Compound	Symmetry	System	Method	Surface energy γ [J m⁻²]
Ta$_{5}$Mo$_{3}$(110) slab	P4/mmm, #123	film thickness 11.4 Å	EAM (force field)	2.09